Simulation summary

a free-standing wurtzite (P6_3mc) GaN(10-10) slab with 6 cation layers (+2% equibiaxial strain, adsorbate-free) was studied in r²SCAN+rVV10 (remark: not checked against measurements), where its xx component of the bulk stress tensor at equal strain (x along the 3.25 Å in-plane cell vector, positive for tension) equals 6.98 GPa, its in-plane stress σ orthogonal to the 3.25 Å cell vector (bulk reference at the same strain, + tensile, − compressive) equals 8.43 GPa, its magnitude of the in-plane shear component of the bulk stress tensor at the same strain (x along the 3.25 Å cell vector) equals 0.02 GPa, its surface stress along the 3.25 Å cell edge (tensile positive) equals -2.29 N/m, its surface stress perpendicular to the 3.25 Å cell edge (tensile positive) equals -6.48 N/m and its absolute shear surface stress along the 3.25 Å lattice vector equals 0.00 N/m.